Crystal	Symmetry	System	Theory	Remark	Result
GdOs2	P63/mmc	(10-10) surface, 9.1 Å film	DFT (PBEsol)	-	density of states within about 0.2 eV of the Fermi level 1.296 states/eV per atom; spin polarisation near the Fermi level 3.11 %; largest spin moment on one atom 7.033 μB
Mg14MnBi	P-6m2	Cd-on-Mg substitution (next to 2 Bi and 10 Mg), 1 in every 42 substituted	DFT (r2SCAN)	-	lattice constant a 6.365 Å; lattice constant c 10.18 Å; mean distance from the doped site to its 12 nearest neighbours 3.176 Å; change in volume per atom -0.110 %
In2PSb	Ima2	(1 0 0) surface, 10.9-Å-thick slab	DFT (r2SCAN)	-	electron affinity 4.10 eV
ZrTaAlC	Imm2	-	DFT (PBEsol)	-	density of states within about 0.4 eV of the Fermi level 0.326 states/eV per atom; energy of mixing from Ta2AlC and Zr2AlC in the P63/mmc structure -14.09 meV/atom
Sr2Pt3AuSi4	P-4m2	-	HISS	-	density of states within about 0.4 eV of the Fermi level 0.332 states/eV per atom
CuSeO4	C2/c	Ta-on-Se substitution, 1 in every 6 substituted	DD-r²SCANH	doubtful: the k-mesh, or the interpolation on it, may be too coarse	computed widest gap near the Fermi level 3.654 eV; computed gap between filled and empty levels 0.000 eV
Fe2Co3Ga	P-3m1	(10-10) surface, 10.3-Å-thick slab	hybrid DFT (HSE06)	-	computed band gap 0.00 eV
AgCu4	P4/nmm	(1 0 0) surface, 10.8-Å-thick slab	DFT (PBEsol)	-	density of states within about 0.2 eV of the Fermi level 0.336 states/eV per atom
Sb6STe8	Cm	-	r²SCAN+rVV10	-	mean electron effective mass 0.30 electron masses
RuRh8	-	film, in (100) orientation,, approx. thickness: 8 Å, orientation: {110} (parent cubic basis), substitution: Co for outermost Rh	hybrid DFT (HSE06)	doubtful	density of states within about 0.2 eV of the Fermi level 0.489 states/eV per atom
Rh2PtSn	P4/mmm	neutral Sn vacancy, 32-atom cell	MS-PBEl	-	density of states within about 0.4 eV of the Fermi level 0.838 states/eV per atom
Ca4Ag2AuBi	R-3m	-	HISS	-	bulk modulus 37 GPa
D022 NbAl3	-	Re-on-Nb substitution, 1 in every 9 substituted	DFT (r2SCAN)	-	lattice constant a 3.828 Å; lattice constant c 8.513 Å; mean distance from the doped site to its 12 nearest neighbours 2.797 Å; change in volume per atom -1.059 %
Mg2Zn3Al2	-	(010) film, about 10 Å thick (on the ordered crystal's own axes)	BEEF-vdW	-	work function 4.32 eV
Mo3Ni	Pm-3n	neutral Mo vacancy, 32 atoms per supercell	DFT-LDA	-	density of states within about 0.4 eV of the Fermi level 1.089 states/eV per atom
V2CrCo	P4/mmm	(1 1 0) surface, 4.1-Å-thick slab	PBEsol+SOC	doubtful: it includes the strain energy of another functional's geometry	surface energy 2.91 J/m²